Rb4CaSb2 [R-3m] was studied in DFT (r2SCAN), where its high-frequency dielectric constant ε$_∞$ equals 6.46.
AlGaPd$_2$Ta$_2$ [P$\bar{4}$m2] was studied in hybrid DFT (HSE06), where its high-frequency dielectric constant ε$_∞$ equals 22.56, its frequency of the softest optical mode at the Brillouin-zone center equals 123 cm-1 and its highest zone-centre vibrational frequency including the LO shift equals 314 cm-1.
Zr$_2$La$_2$O$_7$ pyrochlore was studied in DFT (r2SCAN), where its high-frequency dielectric constant ε$_∞$ equals 4.46, its frequency of the softest optical mode at the Brillouin-zone center equals 54 cm-1, its highest zone-centre vibrational frequency including the LO shift equals 737 cm-1 and its average polar-mode frequency ⟨ω⟩ equals 171 cm-1.
chalcopyrite NaPN$_2$ [I$\bar{4}$2d] was studied in DFT (r2SCAN), where its high-frequency dielectric constant ε$_∞$ equals 3.78, its frequency of the softest optical mode at the Brillouin-zone center equals 150 cm-1, its highest zone-centre vibrational frequency including the LO shift equals 1202 cm-1 and its average polar-mode frequency ⟨ω⟩ equals 238 cm-1.
AgC2N3 [Cmcm] was studied in DFT (r2SCAN), where its high-frequency dielectric constant ε$_∞$ equals 3.86.
BaRe2O8 [R-3] was studied in DFT (r2SCAN), where its high-frequency dielectric constant ε$_∞$ equals 2.28, its frequency of the softest optical mode at the Brillouin-zone center equals 17 cm-1 and its highest zone-centre vibrational frequency including the LO shift equals 1023 cm-1.
Within DFT (r2SCAN), VAlO$_4$ [P2/c] is found to have a high-frequency dielectric constant ε$_∞$ of 6.28.
Within DFT (r2SCAN), Zr2O3(CNO)2 [P-1] is found to have a high-frequency dielectric constant ε$_∞$ of 3.44.
Within DFT (r2SCAN), MgAg$_2$I$_4$ [I$\bar{4}$2m] is found to have a high-frequency dielectric constant ε$_∞$ of 4.08.
Within DFT (r2SCAN), HfAuTlTe$_3$ [P2$_1$/m] is found to have a high-frequency dielectric constant ε$_∞$ of 12.90, a minimum optical vibrational frequency of 14 cm-1, a highest zone-centre vibrational frequency including the LO shift of 180 cm-1, a highest principal index of refraction of 3.89 and a ⟨Z*⟩(Tl) of 2.56 e.
CdPb$_2$O$_2$Cl$_2$ [C2/m] was studied in DFT (r2SCAN), where its high-frequency dielectric constant ε$_∞$ equals 4.51.
Within DFT (r2SCAN), KAsF$_6$ [R$\bar{3}$] is found to have a high-frequency dielectric constant ε$_∞$ of 2.01.
Bi$_2$CsClF$_6$ [Pnnm] was studied in DFT (r2SCAN), where its high-frequency dielectric constant ε$_∞$ equals 3.07.
TiP2O6F2 [P-3m1] was studied in DFT (r2SCAN), where its high-frequency dielectric constant ε$_∞$ equals 3.19.
Pb$_3$As$_2$O$_8$ [R$\bar{3}$m] was studied in DFT (r2SCAN), where its high-frequency dielectric constant ε$_∞$ equals 4.79.
Within DFT (r2SCAN), SnPbS$_2$ [P2$_1$/m] is found to have a high-frequency dielectric constant ε$_∞$ of 12.08.
Within hybrid DFT (HSE06), LaLi$_3$O$_3$ [P6$_3$/mmc] is found to have a high-frequency dielectric constant ε$_∞$ of 3.18, a frequency of the softest optical mode at the Brillouin-zone center of -41 cm-1 and a highest zone-centre vibrational frequency including the LO shift of 882 cm-1.
Within hybrid DFT (HSE06), YRb$_3$F$_6$ [I4/mmm] is found to have a high-frequency dielectric constant ε$_∞$ of 1.81, a frequency of the softest optical mode at the Brillouin-zone center of -101 cm-1 and a highest zone-centre vibrational frequency including the LO shift of 481 cm-1.
YAs$_2$O$_4$Cl [P2/c] was studied in DFT (r2SCAN), where its high-frequency dielectric constant ε$_∞$ equals 4.64.
Within DFT (r2SCAN), Na$_2$LiN$_3$O$_9$ [Cc] is found to have a high-frequency dielectric constant ε$_∞$ of 2.30, a minimum optical vibrational frequency of 54 cm-1, a highest zone-centre vibrational frequency including the LO shift of 1497 cm-1 and a 1/ε$_∞$ − 1/ε_0 of 0.283.
Within DFT (r2SCAN), Al$_2$GaRbTe$_5$ [Cm] is found to have a high-frequency dielectric constant ε$_∞$ of 6.51.
phenakite-type Be$_2$GeO$_4$ was studied in DFT (r2SCAN), where its high-frequency dielectric constant ε$_∞$ equals 2.98, its frequency of the softest optical mode at the Brillouin-zone center equals 126 cm-1 and its highest zone-centre vibrational frequency including the LO shift equals 1007 cm-1.
RbB5C [P4/nmm] was studied in DFT (r2SCAN), where its high-frequency dielectric constant ε$_∞$ equals 5.94, its frequency of the softest optical mode at the Brillouin-zone center equals 143 cm-1 and its highest zone-centre vibrational frequency including the LO shift equals 1188 cm-1.
NbRbS$_2$ [P6$_3$/mmc] was studied in DFT (r2SCAN), where its high-frequency dielectric constant ε$_∞$ equals 10.45, its frequency of the softest optical mode at the Brillouin-zone center equals 51 cm-1 and its highest zone-centre vibrational frequency including the LO shift equals 403 cm-1.
Within DFT (r2SCAN), CuLiO$_2$ [C2/m] is found to have a high-frequency dielectric constant ε$_∞$ of 6.50, a frequency of the softest optical mode at the Brillouin-zone center of 150 cm-1, a highest zone-centre vibrational frequency including the LO shift of 727 cm-1 and an average polar-mode frequency ⟨ω⟩ of 284 cm-1.
Within DFT (r2SCAN), β-SrBr$_2$ is found to have a high-frequency dielectric constant ε$_∞$ of 3.13.
Within DFT (r2SCAN), PdGe$_2$Se$_2$S$_2$ [P2/m] is found to have a high-frequency dielectric constant ε$_∞$ of 8.05.
Within DFT (r2SCAN), Na$_2$SiN$_2$ [Pbcn] is found to have a high-frequency dielectric constant ε$_∞$ of 3.44, a minimum optical vibrational frequency of 47 cm-1, a highest zone-centre vibrational frequency including the LO shift of 922 cm-1 and a 1/ε$_∞$ − 1/ε_0 of 0.221.
Within DFT (r2SCAN), MgLiSCl [Pmn2$_1$] is found to have a high-frequency dielectric constant ε$_∞$ of 3.03, a frequency of the softest optical mode at the Brillouin-zone center of 79 cm-1 and a highest zone-centre vibrational frequency including the LO shift of 452 cm-1.
Within DFT (r2SCAN), BaCs$_2$F$_4$ [Cmmm] is found to have a high-frequency dielectric constant ε$_∞$ of 1.95, a minimum optical vibrational frequency of 16 cm-1 and a highest phonon frequency of 293 cm-1.
Within DFT (r2SCAN), W$_3$Y$_2$Cs$_2$O$_{13}$ [P6$_3$/mmc] is found to have a high-frequency dielectric constant ε$_∞$ of 2.85, a frequency of the softest optical mode at the Brillouin-zone center of -76 cm-1 and a highest zone-centre vibrational frequency including the LO shift of 1001 cm-1.
Within DFT (r2SCAN), Ba$_3$Ga$_3$Ge$_2$TaO$_{14}$ [P321] is found to have a high-frequency dielectric constant ε$_∞$ of 3.44, a frequency of the softest optical mode at the Brillouin-zone center of 79 cm-1, a highest zone-centre vibrational frequency including the LO shift of 830 cm-1 and an average polar-mode frequency ⟨ω⟩ of 150 cm-1.